Relaxed structures from a DFT study of interstitial H at the threading mixed (a+c) dislocation in AlN (P63mc)

They can include metastable forms and reference structures, such as a clean host or a free molecule. Learned potentials proposed many of the starting structures, and made any amorphous part.

The defect in the dipole's cell (Al336HN336, net moment 1 μB), relaxed in r2SCAN:
673
Lattice="18.421 -18.8895 1.8583 18.7425 18.8895 -2.6399 0 0 9.9566" pbc="T T T"
N 13.585 11.77 -1.678
N 22.903 11.656 -1.538
Al 27.487 7.235 -1.414
N 16.733 11.732 -1.44
N 19.847 11.695 -1.407
Al 25.941 9.855 -1.27
N 21.579 14.375 -1.261
N 18.509 14.415 -1.203
N 15.398 14.474 -1.247
Al 26.068 4.578 -1.056
Al 24.436 7.208 -1.084
Al 13.512 9.93 -1.126
Al 15.116 7.2 -0.989
Al 22.881 9.872 -0.995
Al 24.469 12.521 -1.013
Al 23.034 4.521 -0.852
Al 18.263 7.211 -0.878
Al 21.37 7.201 -0.91
Al 16.668 9.912 -0.919
Al 19.795 9.892 -0.879
Al 15.173 12.633 -0.869
N 17.323 17.149 -0.916
N 20.404 17.098 -0.948
Al 27.896 2.021 -0.786
Al 16.833 4.515 -0.797
Al 19.956 4.518 -0.773
Al 18.321 12.596 -0.762
Al 21.419 12.569 -0.806
Al 31.41 1.233 -0.656
Al 24.841 1.851 -0.695
Al 29.59 -0.517 -0.554
Al 34.509 0.995 -0.613
Al 18.675 1.82 -0.586
Al 21.761 1.821 -0.618
Al 17.004 15.328 -0.528
Al 20.097 15.284 -0.544
Al 26.655 -0.81 -0.433
N 31.872 4.675 -0.305
Al 18.917 18.009 -0.241
Al 9.443 0.455 -0.069
Al 33.412 3.704 -0.088
N 7.098 4.416 -0.011
N 30.498 -4.307 0.093
Al 28.673 -3.481 0.054
Al 6.558 0.78 0.062
Al 3.504 0.869 0.077
Al 13.178 -3.683 0.233
N 28.975 4.645 0.319
N 8.836 7.099 0.302
Al 5.434 3.539 0.395
N 10.378 4.272 0.484
N 27.437 7.252 0.466
N 10.404 9.907 0.454
Al 30.384 -6.188 0.573
N 8.724 -4.669 0.636
Al 8.623 3.435 0.606
N 25.899 9.882 0.615
Al 11.77 -6.376 0.708
Al 30.547 3.887 0.727
Al 7.196 6.208 0.702
N 11.967 7.118 0.66
N 7.178 -7.277 0.794
N 26.052 4.559 0.824
N 24.414 7.212 0.802
N 13.527 9.938 0.789
Al 29.015 6.403 0.882
N 15.129 7.193 0.923
N 22.854 9.889 0.896
N 24.417 12.561 0.874
Al 10.258 -9.023 0.975
Al 10.278 -3.876 1.003
N 32.665 -1.585 0.972
N 13.677 4.414 0.967
N 23.04 4.51 1.04
Al 10.364 6.127 1.046
N 18.271 7.209 1.025
N 21.366 7.202 0.985
Al 27.473 9.007 1.039
N 16.671 9.924 0.987
N 19.784 9.905 1.02
N 15.161 12.658 1.034
Al 32.296 -3.425 1.146
N 27.939 1.95 1.098
N 16.853 4.497 1.11
N 19.971 4.507 1.126
N 18.294 12.618 1.14
N 21.38 12.597 1.09
Al 8.749 -6.417 1.205
N 5.832 -4.577 1.175
N 31.43 1.36 1.24
N 24.861 1.827 1.202
Al 11.936 8.973 1.206
N 29.559 -0.554 1.321
N 34.508 1.029 1.293
N 12.499 1.614 1.329
N 15.602 1.765 1.311
N 18.695 1.803 1.316
N 21.781 1.805 1.282
Al 25.982 6.346 1.302
Al 27.62 3.741 1.378
Al 13.556 6.26 1.424
Al 24.412 8.984 1.372
Al 13.513 11.778 1.396
N 20.031 15.32 1.353
N 16.924 15.353 1.368
N 7.799 -1.97 1.504
N 20.509 -0.905 1.515
N 23.586 -0.895 1.485
N 26.646 -0.832 1.454
Al 12.158 3.443 1.542
Al 22.928 6.307 1.54
Al 15.081 9.022 1.478
N 4.735 -1.836 1.618
N 11.318 -1.331 1.633
N 14.347 -0.994 1.632
N 17.429 -0.916 1.56
Al 24.611 3.635 1.625
Al 16.715 6.315 1.603
Al 19.84 6.312 1.636
Al 18.227 9.012 1.597
Al 21.337 8.989 1.561
Al 16.7 11.724 1.636
Al 22.917 11.651 1.551
N 22.325 -14.388 1.717
N 19.209 -14.339 1.735
Al 7.392 -3.751 1.735
N 19.23 -3.613 1.74
N 22.319 -3.615 1.706
N 25.433 -3.589 1.735
Al 34.279 -0.802 1.661
Al 15.318 3.585 1.718
Al 21.545 3.613 1.742
Al 19.837 11.685 1.672
N 18.859 18.049 1.655
Al 31.315 -0.534 1.775
N 9.414 0.487 1.793
Al 26.463 0.999 1.843
Al 18.447 3.615 1.772
N 33.387 3.777 1.782
Al 21.555 14.355 1.822
Al 15.255 14.457 1.752
N 16.153 -14.273 1.892
N 20.931 -11.688 1.872
N 24.079 -11.737 1.929
N 22.545 -9.022 1.925
N 20.931 -6.318 1.861
N 24.055 -6.324 1.889
N 16.167 -3.634 1.857
N 28.604 -3.479 1.943
Al 23.362 0.921 1.914
Al 29.575 1.361 1.892
Al 18.46 14.39 1.864
Al 18.851 -17.976 1.968
N 17.834 -11.647 1.973
N 19.427 -8.994 1.953
N 25.69 -9.032 2.044
N 17.838 -6.309 1.953
Al 4.409 -3.645 1.996
N 6.564 0.819 1.952
Al 14.124 0.836 2.008
N 3.518 0.896 1.975
Al 17.191 0.899 1.985
Al 20.273 0.908 1.961
Al 33.037 1.995 2.043
N 16.342 -8.982 2.127
N 27.207 -6.281 2.051
N 13.151 -3.759 2.099
Al 25.17 -1.761 2.146
Al 28.261 -1.627 2.13
Al 20.37 17.073 2.126
Al 20.735 -15.296 2.223
N 14.769 -11.61 2.246
N 14.777 -6.343 2.181
Al 19.006 -1.801 2.195
Al 22.084 -1.798 2.157
Al 11.174 0.524 2.178
Al 17.286 17.118 2.152
Al 17.667 -15.256 2.307
Al 15.94 -1.824 2.277
Al 9.487 -1.484 2.336
Al 6.35 -1.017 2.288
N 5.455 3.573 2.302
Al 22.474 -12.617 2.426
N 13.268 -8.976 2.446
Al 17.732 -4.507 2.444
Al 20.797 -4.507 2.359
Al 23.901 -4.498 2.362
Al 12.897 -1.969 2.394
Al 3.253 -0.924 2.353
Al 19.374 -12.582 2.454
Al 20.981 -9.904 2.507
Al 24.102 -9.931 2.548
Al 19.4 -7.201 2.516
Al 22.499 -7.213 2.478
N 30.408 -6.198 2.454
Al 27.041 -4.431 2.456
N 8.638 3.44 2.497
N 30.417 3.715 2.494
Al 16.318 -12.539 2.643
Al 17.899 -9.881 2.616
Al 25.637 -7.2 2.577
N 11.717 -6.345 2.587
Al 14.716 -4.553 2.649
N 7.223 6.225 2.611
N 11.727 -11.6 2.664
Al 27.243 -9.949 2.746
Al 16.343 -7.205 2.688
Al 8.195 1.597 2.655
Al 5.115 1.744 2.666
Al 2.033 1.801 2.675
N 10.149 -3.661 2.773
Al 31.963 4.606 2.809
N 28.958 6.365 2.761
Al 14.841 -9.858 2.877
N 10.207 -8.998 2.856
Al 28.791 -7.134 2.862
N 27.426 8.981 2.922
Al 13.297 -12.484 3.036
Al 13.297 -7.212 3.008
Al 30.363 -4.346 3.002
N 32.151 -3.47 3.023
N 10.419 6.128 2.969
N 8.692 -6.362 3.084
Al 11.706 -4.557 3.104
Al 7.101 4.377 3.052
N 11.971 8.966 3.123
N 27.523 3.673 3.242
N 25.93 6.315 3.188
Al 11.79 -9.857 3.263
N 13.584 6.248 3.335
N 24.374 8.968 3.26
N 13.526 11.823 3.311
N 12.141 3.452 3.435
Al 29.089 4.62 3.435
N 22.888 6.284 3.434
Al 8.805 7.089 3.364
N 15.094 9.03 3.386
N 22.901 11.657 3.44
Al 10.266 -7.251 3.451
N 34.214 -0.783 3.549
N 24.546 3.6 3.516
N 16.71 6.305 3.508
N 19.815 6.298 3.536
N 18.222 9.017 3.5
N 21.317 8.984 3.456
Al 10.369 9.912 3.522
N 16.708 11.756 3.545
N 7.289 -3.665 3.601
N 31.285 -0.559 3.649
N 15.297 3.565 3.624
N 21.497 3.584 3.641
Al 10.419 4.3 3.568
Al 27.487 7.236 3.564
N 19.839 11.699 3.571
N 26.407 0.969 3.744
N 18.413 3.591 3.675
Al 11.948 7.132 3.72
Al 25.94 9.855 3.709
N 21.574 14.376 3.715
N 15.32 14.541 3.69
Al 8.842 -4.627 3.755
N 23.31 0.887 3.815
N 29.528 1.31 3.781
Al 13.493 9.961 3.837
N 18.497 14.419 3.766
N 18.861 -17.95 3.87
Al 7.224 -7.259 3.892
N 4.334 -3.598 3.887
N 14.097 0.801 3.903
N 17.154 0.866 3.884
N 20.227 0.876 3.861
N 33.019 2.038 3.922
Al 26.065 4.581 3.921
Al 24.435 7.21 3.894
N 25.119 -1.792 4.048
Al 32.61 -1.699 4.029
N 28.19 -1.643 4.011
Al 13.653 4.457 4.027
Al 15.11 7.21 3.986
Al 22.879 9.873 3.982
Al 24.468 12.521 3.965
N 20.4 17.1 4.027
N 20.75 -15.271 4.126
N 18.96 -1.835 4.094
N 22.035 -1.83 4.058
N 11.154 0.555 4.053
Al 23.03 4.524 4.126
Al 18.259 7.217 4.099
Al 21.367 7.203 4.068
Al 16.656 9.927 4.055
Al 19.792 9.895 4.098
Al 15.138 12.682 4.087
N 17.317 17.163 4.057
N 17.669 -15.229 4.201
N 15.896 -1.864 4.173
N 9.429 -1.379 4.237
N 6.289 -0.962 4.19
Al 27.886 2.027 4.184
Al 16.831 4.519 4.18
Al 19.953 4.521 4.204
Al 18.313 12.602 4.215
Al 21.416 12.57 4.171
N 19.372 -12.564 4.35
N 22.485 -12.596 4.328
Al 5.842 -4.598 4.273
N 17.683 -4.537 4.337
N 20.753 -4.533 4.257
N 23.849 -4.524 4.265
N 26.941 -4.468 4.339
N 12.876 -2.024 4.273
N 3.192 -0.878 4.253
Al 31.396 1.225 4.313
Al 24.828 1.861 4.279
N 20.973 -9.898 4.406
N 19.371 -7.213 4.411
N 22.482 -7.225 4.382
Al 29.549 -0.505 4.436
Al 34.483 0.975 4.354
Al 12.5 1.681 4.399
Al 15.584 1.796 4.386
Al 18.671 1.822 4.392
Al 21.754 1.824 4.36
Al 17.009 15.343 4.428
Al 20.096 15.286 4.429
N 16.301 -12.517 4.529
N 17.876 -9.876 4.508
N 24.11 -9.928 4.456
N 25.634 -7.217 4.489
N 14.651 -4.59 4.533
Al 26.603 -0.775 4.533
N 8.143 1.661 4.546
Al 17.375 -17.039 4.594
N 16.297 -7.219 4.576
Al 7.744 -2.043 4.603
Al 17.411 -0.892 4.638
Al 20.483 -0.886 4.593
Al 23.553 -0.871 4.564
N 1.985 1.842 4.574
N 5.072 1.791 4.565
N 27.268 -9.962 4.663
Al 4.701 -1.867 4.696
Al 11.289 -1.211 4.728
Al 14.333 -0.951 4.708
N 31.877 4.676 4.674
Al 18.92 18.014 4.736
Al 19.246 -14.373 4.817
Al 22.346 -14.417 4.791
N 14.801 -9.864 4.763
N 28.798 -7.165 4.778
N 30.008 -4.387 4.78
Al 19.211 -3.596 4.82
Al 22.282 -3.597 4.782
Al 25.364 -3.562 4.813
Al 28.433 -3.429 4.816
N 13.253 -12.502 4.914
N 13.239 -7.239 4.892
Al 20.921 -6.306 4.939
Al 16.165 -3.608 4.943
Al 9.441 0.455 4.91
Al 33.412 3.696 4.89
Al 16.212 -14.314 4.983
Al 20.946 -11.701 4.951
Al 24.074 -11.748 4.998
Al 19.438 -8.992 5.035
Al 22.539 -9.019 4.999
Al 17.843 -6.297 5.037
Al 24.029 -6.306 4.96
N 11.621 -4.637 4.971
Al 6.554 0.78 5.041
N 7.098 4.418 4.968
Al 17.87 -11.662 5.059
N 11.743 -9.88 5.144
Al 25.67 -9.028 5.111
Al 27.166 -6.236 5.113
Al 3.498 0.868 5.055
Al 16.369 -8.98 5.216
Al 13.177 -3.683 5.211
Al 14.825 -11.632 5.34
N 10.207 -7.282 5.33
Al 14.798 -6.323 5.275
N 28.98 4.647 5.296
N 8.839 7.106 5.283
Al 5.433 3.539 5.373
N 27.439 7.252 5.444
N 10.414 9.931 5.441
Al 13.313 -8.988 5.541
Al 30.304 -6.07 5.514
N 10.377 4.274 5.463
N 8.723 -4.669 5.615
Al 8.623 3.437 5.585
N 11.968 7.121 5.638
N 25.901 9.882 5.593
Al 11.769 -6.376 5.686
Al 30.551 3.881 5.698
Al 7.198 6.212 5.68
Al 11.788 -11.627 5.762
N 7.177 -7.277 5.772
N 26.05 4.563 5.801
N 24.414 7.212 5.78
N 13.54 9.933 5.756
N 13.677 4.414 5.944
Al 29.018 6.403 5.859
N 15.131 7.19 5.899
N 22.855 9.888 5.874
N 24.42 12.56 5.852
Al 10.258 -9.023 5.953
Al 10.277 -3.877 5.98
N 32.658 -1.55 5.954
N 23.037 4.513 6.018
Al 10.365 6.129 6.024
N 18.271 7.208 6.002
N 21.365 7.202 5.963
Al 27.474 9.007 6.017
N 16.674 9.922 5.963
N 19.787 9.902 5.998
N 15.192 12.69 6.008
N 27.932 1.962 6.07
N 16.852 4.496 6.088
N 19.969 4.507 6.104
N 18.31 12.62 6.119
N 21.387 12.596 6.068
Al 8.749 -6.417 6.183
N 5.831 -4.577 6.153
N 31.425 1.382 6.209
N 24.848 1.841 6.179
Al 11.942 8.977 6.181
N 29.539 -0.514 6.311
N 34.505 1.047 6.26
N 12.499 1.615 6.307
N 15.601 1.765 6.29
N 18.692 1.803 6.294
N 21.776 1.806 6.261
Al 25.983 6.348 6.28
N 20.069 15.324 6.328
N 17.034 15.369 6.333
Al 32.402 -3.316 6.372
N 26.592 -0.781 6.426
Al 27.621 3.751 6.352
Al 13.557 6.26 6.402
Al 24.413 8.984 6.35
Al 13.568 11.741 6.367
N 17.325 -17.001 6.49
N 7.798 -1.969 6.481
N 17.427 -0.916 6.539
N 20.502 -0.904 6.493
N 23.568 -0.89 6.463
Al 12.158 3.443 6.52
Al 22.928 6.308 6.519
Al 15.089 9.012 6.455
Al 21.339 8.988 6.539
Al 22.922 11.649 6.529
N 4.734 -1.835 6.595
N 11.318 -1.331 6.611
N 14.346 -0.994 6.61
Al 34.291 -0.772 6.635
Al 24.607 3.643 6.606
Al 16.716 6.313 6.581
Al 19.84 6.311 6.614
Al 18.231 9.009 6.574
Al 16.721 11.713 6.607
N 18.889 18.057 6.634
N 22.324 -14.388 6.695
N 19.206 -14.342 6.713
Al 7.392 -3.751 6.713
N 19.224 -3.613 6.72
N 22.302 -3.614 6.686
N 25.384 -3.58 6.725
N 28.258 -3.315 6.673
Al 15.318 3.584 6.696
Al 21.543 3.614 6.721
Al 19.848 11.68 6.65
N 20.93 -6.319 6.84
N 16.165 -3.634 6.836
Al 31.3 -0.509 6.751
N 9.414 0.487 6.772
Al 26.449 1.033 6.827
Al 18.447 3.615 6.75
N 33.386 3.781 6.763
Al 15.482 14.442 6.822
Al 18.525 14.388 6.85
Al 21.577 14.353 6.801
Al 18.839 -17.981 6.945
N 16.15 -14.277 6.869
N 20.931 -11.689 6.851
N 24.08 -11.735 6.908
N 19.427 -8.995 6.931
N 22.546 -9.022 6.904
N 17.837 -6.31 6.932
N 24.052 -6.321 6.868
H 29.226 -3.573 6.919
N 6.563 0.819 6.93
Al 20.271 0.909 6.94
Al 23.357 0.926 6.893
Al 29.58 1.405 6.879
N 17.834 -11.649 6.951
N 25.695 -9.026 7.023
N 27.211 -6.244 7.035
Al 4.408 -3.645 6.972
Al 14.123 0.836 6.987
N 3.517 0.897 6.952
Al 17.189 0.899 6.963
Al 33.037 2.001 7.024
N 16.342 -8.982 7.106
N 13.151 -3.758 7.078
Al 22.075 -1.797 7.138
Al 25.15 -1.748 7.127
Al 28.193 -1.522 7.09
Al 17.331 17.128 7.137
Al 20.391 17.074 7.106
Al 20.732 -15.297 7.201
N 14.77 -11.611 7.224
N 14.777 -6.343 7.159
Al 19.002 -1.801 7.175
Al 11.173 0.524 7.156
Al 17.662 -15.262 7.283
Al 20.789 -4.509 7.339
Al 23.879 -4.497 7.346
Al 15.939 -1.824 7.256
Al 9.487 -1.484 7.314
Al 6.35 -1.017 7.266
Al 3.253 -0.924 7.33
N 5.455 3.574 7.28
Al 19.373 -12.583 7.432
Al 22.474 -12.617 7.404
N 13.269 -8.976 7.424
Al 17.729 -4.508 7.423
Al 12.896 -1.969 7.373
Al 20.981 -9.904 7.485
Al 24.105 -9.928 7.526
Al 19.399 -7.203 7.494
Al 22.499 -7.214 7.456
Al 25.644 -7.194 7.548
N 30.47 -6.131 7.494
Al 26.981 -4.411 7.457
N 8.638 3.441 7.475
N 30.412 3.706 7.468
Al 16.318 -12.541 7.621
N 11.729 -11.6 7.642
Al 17.899 -9.882 7.594
N 11.718 -6.345 7.565
Al 14.715 -4.554 7.628
Al 8.195 1.597 7.633
Al 5.115 1.744 7.644
N 7.225 6.228 7.589
Al 27.25 -9.938 7.725
Al 16.342 -7.206 7.666
Al 2.034 1.803 7.653
N 28.958 6.362 7.74
N 10.208 -8.998 7.834
Al 28.82 -7.097 7.835
N 10.15 -3.661 7.751
Al 31.957 4.604 7.786
Al 14.841 -9.858 7.856
N 10.42 6.129 7.947
N 27.427 8.98 7.9
Al 13.299 -12.485 8.015
Al 13.298 -7.212 7.987
Al 7.101 4.378 8.03
N 8.694 -6.363 8.062
Al 11.707 -4.557 8.082
N 11.981 8.963 8.098
Al 11.791 -9.857 8.241
N 32.495 -3.356 8.234
N 27.524 3.667 8.22
N 25.931 6.312 8.166
N 24.376 8.967 8.239
Al 30.919 -4.412 8.257
N 13.586 6.245 8.313
Al 8.808 7.091 8.342
Al 10.267 -7.251 8.429
N 12.141 3.452 8.413
Al 29.087 4.618 8.415
N 22.89 6.282 8.413
N 15.107 9.013 8.366
N 21.32 8.982 8.435
N 34.286 -0.736 8.525
N 24.55 3.594 8.498
Al 10.419 4.3 8.546
N 16.714 6.299 8.487
N 19.818 6.294 8.514
N 18.231 9.008 8.477
Al 10.381 9.91 8.497
N 7.294 -3.665 8.578
N 31.329 -0.546 8.619
N 15.298 3.563 8.603
N 21.5 3.582 8.62
Al 8.845 -4.627 8.732
N 26.428 0.953 8.732
N 18.415 3.589 8.654
Al 11.95 7.128 8.698
N 18.859 -17.946 8.847
N 20.232 0.875 8.841
N 23.319 0.883 8.794
N 29.543 1.309 8.769
Al 7.227 -7.26 8.87
N 4.348 -3.598 8.863
N 14.098 0.8 8.882
N 17.156 0.865 8.862
N 33.031 2.045 8.907
N 22.051 -1.831 9.039
N 25.152 -1.796 9.03
N 28.265 -1.702 8.995
Al 32.715 -1.606 9.044
N 11.155 0.554 9.031
Al 13.654 4.455 9.006
N 20.75 -15.269 9.103
N 18.966 -1.835 9.073
N 17.669 -15.225 9.178
N 20.77 -4.531 9.238
N 15.899 -1.864 9.152
N 9.431 -1.379 9.216
N 6.295 -0.962 9.168
N 3.205 -0.876 9.23
N 19.372 -12.562 9.328
N 22.486 -12.594 9.307
Al 5.851 -4.6 9.251
N 17.689 -4.536 9.316
N 23.901 -4.52 9.252
N 12.878 -2.025 9.251
N 20.975 -9.896 9.385
N 24.115 -9.923 9.434
N 19.375 -7.211 9.39
N 22.491 -7.22 9.36
N 27.119 -4.442 9.375
Al 12.501 1.68 9.378
Al 15.586 1.795 9.365
N 16.301 -12.515 9.507
N 17.877 -9.875 9.486
N 25.655 -7.205 9.462
N 14.653 -4.59 9.512
Al 23.575 -0.876 9.544
N 8.145 1.661 9.524
N 5.075 1.791 9.543
Al 17.376 -17.033 9.57
N 27.276 -9.953 9.641
N 16.299 -7.219 9.555
Al 7.748 -2.044 9.581
Al 17.415 -0.893 9.617
Al 20.493 -0.888 9.572
N 1.993 1.845 9.552
N 14.801 -9.865 9.742
N 28.844 -7.136 9.748
Al 4.71 -1.868 9.674
Al 11.29 -1.211 9.707
Al 14.335 -0.952 9.687
Al 19.246 -14.372 9.795
Al 22.346 -14.416 9.769
Al 19.22 -3.596 9.799
Al 22.308 -3.598 9.762
Al 25.437 -3.559 9.797
N 13.251 -12.504 9.893
Al 20.946 -11.699 9.929
N 13.24 -7.239 9.87
Al 20.926 -6.305 9.918
Al 24.042 -6.306 9.941
N 11.621 -4.637 9.95
Al 16.168 -3.608 9.921
Al 16.211 -14.312 9.962
Al 17.87 -11.661 10.038
Al 24.075 -11.746 9.976
Al 19.439 -8.991 10.013
Al 22.542 -9.017 9.978
Al 17.845 -6.297 10.016
N 11.742 -9.88 10.123
Al 25.674 -9.024 10.09
Al 27.192 -6.253 10.105
Al 16.37 -8.98 10.195
Al 14.824 -11.633 10.318
N 10.208 -7.282 10.308
Al 14.799 -6.323 10.254
Al 13.312 -8.988 10.519
Al 11.787 -11.627 10.741
N 17.341 -16.989 11.469
